Computed values

1. YSiTe₃, neutral Y-site vacancy in a sheet, supercell of 40 atoms: TASK vacuum work function 5.91 eV
2. (001) Pd₈AuIn₂ surface in No. 12, 12.1 Å slab: SG4 vacuum work function 4.33 eV
3. TaPtS2Se2 in Cm, sheet, 3 layers: rVV10 (remark: doubtful) vacuum work function 4.94 eV
4. YAuCuIn, (110)-oriented film, approximately 10 Å thick: DFT (LDA) vacuum work function 3.64 eV
5. CuFeSb, (112̄0)-oriented film, thickness ≈ 8 Å, Ag substituted for the outermost Cu: DFT-HSE06 (remark: doubtful) vacuum work function 4.43 eV
6. (100) CaNi₂Ga₂ surface in No. 139, 4.1 Å slab: DFT-HSE06 vacuum work function 2.89 eV
7. WMoS3Se, As substituting for S (site 2 of 3) in a sheet, 16.7% As: DFT (LDA) (remark: doubtful) vacuum work function 5.72 eV
8. Pt2NiIn4 in R-3m, (10-11) surface, 7.2 Å film: DFT-r2SCAN vacuum work function 4.22 eV
9. FeSi₂ (iron disilicide), (110)-oriented film, approximately 8 Å thick: DFT-PBEsol vacuum work function 4.85 eV
10. HfTaTi₂Se₈ in No. 12, freestanding sheet, 1 layer thick: DFT (LDA) (remark: doubtful) vacuum work function 5.41 eV
11. MnTa₂S₆ in No. 12, freestanding sheet, 2L: HSEsol (remark: doubtful: this k-mesh is coarse for a metal) vacuum work function 5.51 eV
12. (100) ScRu₄Sn₃ surface in No. 139, 11.2 Å slab: DFT-r2SCAN vacuum work function 4.51 eV
13. GdPdTl in P-62m, (10-10) surface, 13.3 Å film: HISS vacuum work function 3.39 eV
14. ZrTi3Se8 in R-3m, sheet, 1 layer: r2SCAN+D3(BJ) vacuum work function 5.44 eV
15. (110) Zr₅TaZn₄ surface in No. 123, 4.7 Å slab: r2SCAN+D3(BJ) vacuum work function 3.75 eV
16. (100) Hf₂TiN surface in No. 71, 11.3 Å slab: DFT-PBEsol vacuum work function 2.99 eV
17. VTe₅, Te-site Br (6-fold site) in a sheet, substituted fraction x = 1/30: HSEsol (remark: doubtful: this k-mesh is coarse for a metal) vacuum work function 4.52 eV
18. CrFe5Ni6 in C2/m, (100) surface, 6.1 Å film: DFT-r2SCAN (remark: doubtful) vacuum work function 4.91 eV
19. (112̄0) Sc₃HfSn₂C₂ surface in No. 156, 6.7 Å slab: DFT-r2SCAN vacuum work function 2.95 eV
20. (100) VNi₃ surface in No. 59, 8.1 Å slab: MS1 vacuum work function 4.94 eV
21. (010) Sc₂CuGe₂ surface in No. 12, 4.0 Å slab: rev-vdW-DF2 vacuum work function 3.86 eV
22. (112̄0) SrMgGa₄ surface in No. 187, 11.0 Å slab: DFT-HSE06 vacuum work function 3.58 eV
23. Zr2GaC in R3m, (11-20) surface, 9.9 Å film: DFT-HSE06 vacuum work function 2.66 eV
24. (110) MnRuIrGe surface in No. 216, 8.5 Å slab: DFT-r2SCAN vacuum work function 4.72 eV
25. (100) NbNiSi surface in No. 129, 5.3 Å slab: DFT-HSE06 vacuum work function 4.34 eV
26. (100) HfPt₂Si₂ surface in No. 139, 7.9 Å slab: DFT-r2SCAN vacuum work function 4.82 eV
27. (112̄0) Ti₂RhN surface in No. 166, 5.8 Å slab: HISS vacuum work function 3.51 eV
28. Rh2In2Sn in P-3m1, (10-10) surface, 7.7 Å film: DFT-PBEsol vacuum work function 4.51 eV
29. Co₅Pt₆Cu, (010)-oriented film, ~11 Å thick ({110} of the parent tetragonal lattice): HISS (remark: doubtful: the run may have ended in a false, metastable or unconverged electronic or spin state) vacuum work function 4.89 eV
30. LaCu2SnSb in P4/nmm, (110) surface, 8.8 Å film: BEEF-vdW (remark: doubtful: the cells may differ in a second way, such as a distortion that only some of them made, so their differences needn't come from the stated change) vacuum work function 3.99 eV
31. (101̄0) Ti₆GeSi₂ surface in No. 189, 5.9 Å slab: DFT-PBEsol vacuum work function 4.10 eV
32. (110) Zr₂Pd₂AlSb surface in No. 122, 6.6 Å slab: DFT-HSE06 (remark: doubtful) vacuum work function 3.80 eV